Calculated properties

O-site N with added H close to the a-Al2O3/a-InGaZnO4 interface (2.5 Å into the amorphous InGaZnO4 from interface 1) was studied in r²SCAN (remark: one site in one model; includes a wider rearrangement of the stack; its depth differs with its charge; the passivant doesn't stay bonded at the defect; not checked against measurements), where its E_bind (> 0 if bound) relative to interstitial H 4.7 Å into amorphous InGaZnO4, E_F at VBM (a-InGaZnO4) equals -0.32 eV.